DFT results

According to transition-state theory on optB88-vdW//r2SCAN+rVV10, the reaction O-H* + ZnEt2 → O-ZnEt* + C2H6 (ZnEt2 = diethylzinc) at a full inhibitor layer of aniline (bound by aniline + OH* → C6H6N* + H2O; 4.2 per nm²) on amorphous HfO2 with 6.7×10¹⁴ OH/cm² (supercell area 1.19 nm², p_gas = 10 Pa) (remark: not checked against measurements; one patch of a glass that a learned potential made; with estimated vibrations) has a log10 of the net rate per site in s⁻¹, ignoring competing reactions (150 °C) of -10.0, a log10 of the net rate per site in s⁻¹, ignoring competing reactions (250 °C) of -8.4 and a log10 of the net rate per site in s⁻¹, ignoring competing reactions (350 °C) of -7.4.